formula; symmetry; case; theory; remark; result
Sc4RuPd3; P4/mmm; (110) surface, 11.3 Å film; r2SCAN meta-GGA; -; work function 3.80 eV
LaIrGe2Si; I4mm; -; DFT (PBEsol); -; K0 120 GPa
HfNiZn11; P-1; -; r2SCAN meta-GGA; -; electronic density of states near the Fermi level (within about 0.4 eV) 0.297 states/eV per atom
Li2AlGaSeTe3; P1; -; DFT (PBEsol); -; E_form -0.70 eV/atom
(100)-oriented Cu5Ge surface; C2/m; slab thickness = 3.8 Å; HSE06 hybrid DFT; doubtful; work function 3.96 eV
ZnCdHg4Se2Te4; C2; -; DFT (PBEsol); doubtful: it relaxed to a cell whose proportions differ from the given one's by over 8%; "orientationally averaged effective hole mass (harmonic average) 0.508 m0; mixing enthalpy with respect to C2 CdHg2SeTe2 and C2 ZnHg2SeTe2 1.126 meV atom⁻¹"
(100)-oriented Sc2Te surface; C2/m; slab thickness = 15.0 Å; DFT (PBEsol); -; electronic density of states near the Fermi level (within about 0.2 eV) 1.115 states/eV per atom
TaV2N; C2/m; (010) surface, 6.5 Å film; DFT (PBEsol); -; γ_surf 2.57 J m⁻²
HfZrMo; -; thin film exposing the (100) face, thickness ≈ 8 Å, Ti substituted for the outermost Zr; DFT (PBEsol); -; "mean nearest-neighbor separation 2.686 angstrom; distance between the outermost atomic planes 6.446 angstrom; nearest-neighbour separation between a substitutional atom and the host film 2.578 angstrom"
Sb2H8IBr; P4mm; -; HSE06+BSE; -; n at 589 nm including e–h interaction 2.438
(101)-oriented Ti3Cu2 surface; I4/mmm; slab thickness = 12.0 Å; r2SCAN meta-GGA; -; "mean nearest-neighbor separation 2.588 angstrom; geometric slab thickness excluding atomic radii 11.11 angstrom; smallest interatomic separation 2.497 angstrom"
CaV2O5; P2_1/m; hafnium substituting for calcium, 1/4 substitution; rMS-RPBEl; -; theoretical occupied-unoccupied gap 0.122 eV